When a Ga atom (bonded to 6 O; 3.70 Å from the defect) at interstitial H (charge -1; as H on metal; nearest metals Ga at 1.6 Å, Ga at 2.8 Å, Ga at 2.9 Å, Ga at 3.0 Å and Ga at 3.2 Å) in am-Ga2O3 is calculated with DFT-r2SCAN (remark: not checked against measurements; a learned potential made the glass; usually not the lowest form at this charge; without the cell's charged background, about 0.2 eV higher per unit of positive charge; with the core hole its sign may differ), the Ga 1s BE shift (initial state only) vs. mean Ga BE of the defect-free film is -0.03 eV and the initial-state Ga 1s core-level binding energy shift relative to the same atom in the defect-free structure is -0.34 eV. When a Ga atom (bonded to 4 O; 3.88 Å from the defect) at an O vacancy (charge 0; the missing O was bonded to 3 Ga; nearest metals Ga at 1.5 Å, Ga at 1.5 Å, Ga at 3.4 Å, Ga at 3.7 Å and Ga at 3.7 Å) in amorphous indium-gallium oxide (1:5 In:Ga) is calculated with DFT-r2SCAN (remark: not checked against measurements; a learned potential made the glass; includes a lasting rearrangement of the glass; with the core hole its sign may differ), the Ga 1s BE shift (initial state only) vs. mean Ga BE of the defect-free film is -0.22 eV and the initial-state Ga 1s core-level binding energy shift relative to the same atom in the defect-free structure is -0.31 eV. We ran DFT-r2SCAN on a Ga atom (bonded to 4 O; 3.11 Å from the defect) at an O vacancy holding one H (charge -1; as H on metal; the missing O was bonded to 4 Zn; nearest metals Zn at 1.8 Å, Zn at 1.8 Å, Zn at 2.0 Å, Zn at 2.2 Å and Ga at 3.1 Å) in amorphous Ga-Zn oxide (Ga:Zn = 1:2) (remark: not checked against measurements; a learned potential made the glass; it may ionize in a larger cell; metals trap two of the electrons, and in HSE06 such forms are almost never as stable as charge +1; without the cell's charged background, about 0.2 eV higher per unit of positive charge; with the core hole its sign may differ) and found that its Ga 1s BE shift (initial state only) vs. mean Ga BE of the defect-free film is -0.45 eV and its initial-state Ga 1s core-level binding energy shift relative to the same atom in the defect-free structure is -0.20 eV. When a Ga atom (bonded to 4 O; to 5 O without the defect; 1.86 Å from the defect) at an O vacancy (charge 0; the missing O was bonded to 1 In and 2 Ga; nearest metals Ga at 1.6 Å, In at 1.7 Å, Ga at 1.9 Å, Ga at 3.0 Å and Ga at 3.4 Å) in amorphous indium-gallium oxide (1:2 In:Ga) is calculated with DFT-r2SCAN (remark: not checked against measurements; a learned potential made the glass; with the core hole its sign may differ), the Ga 1s BE shift (initial state only) vs. mean Ga BE of the defect-free film is 0.30 eV and the initial-state Ga 1s core-level binding energy shift relative to the same atom in the defect-free structure is 0.65 eV.